Calculated properties

Q: What does PBEsol give for a (001)-oriented BeAs₂ surface in #14 (thickness t = 11.0 Å)?
A: The calculated smallest direct gap is 0.412 eV.

Q: What does MACE-MPA-0 (machine-learned potential) give for a neutral Sb-site vacancy (site 2 of 3) in Sr₂CaPd₃Sb₄ in #115 (30-atom supercell, elemental reference states)?
A: The defect formation energy is 1.19 eV.